Calculated properties

formula  symmetry  case  observed  method  result
B2 caesium bromide  -  -  band gap = 7.3 eV  HSE06@PBE  calculated smallest valence-to-conduction band gap at the same k-point 5.769 eV
Sc3InN  Pm-3m  on the lattice of La3InN  -  DFT-PBEsol  average distance from each atom to its closest neighbor 2.742 angstrom; mean distance d_avg of the 2 nearest atoms from the Sc site 2.532 angstrom
tetragonal yttrium dicarbide  -  -2% [001] uniaxial strain  unstrained YC2 (CaC2 type (C11a), body-centred tetragonal, I4/mmm): band gap = 0 eV (a metal, no gap)  DFT-PBE  calculated band gap E_g 0.00 eV
2H-carborundum  No. 186  at p = 3 GPa  SiC (4H, P63mc) at ambient pressure: thermal conductivity = 345 W/(m K) (single crystal, along c, 300 K, semi-insulating); SiC (6H, P63mc) at ambient pressure: thermal conductivity = 490 W/(m K) (single crystal, in the basal plane, 300 K, high purity); SiC (phase not stated) at ambient pressure: thermal conductivity = 5 W/(cm K)  PET-MAD-S 1.6+D3(BJ) (machine-learned potential)  softest optical mode frequency at q = 0 (negative if unstable) 261.1 cm^-1; κ_l,avg (300 K) 552.9 W/mK; phonon thermal conductivity κ_ph in the plane normal to c at 300 K 588.6 W/mK; κ_ph ∥ c at 300 K 481.6 W/mK; mean κ_lat of the monoisotopic crystal at T = 300 K 614.6 W/mK